When Fr$_2$O in Fd-3m is calculated with r2SCAN+rVV10, the formation energy is -1.1 eV per atom.